crystal  symmetry  system  functional  remark  surface energy per unit area [J m⁻²]
tetragonal Cs2OsCl5Br  I4mm, tetragonal  (100) slab, 3.6 Å thick layer  r²SCAN  doubtful: the reference from which the result counts may be unsound  0.13
tetragonal NiAg2Al4  I4mm, tetragonal  (100) slab, 4.3 Å thick layer  HSEsol  doubtful: it includes the strain energy of another functional's geometry  1.42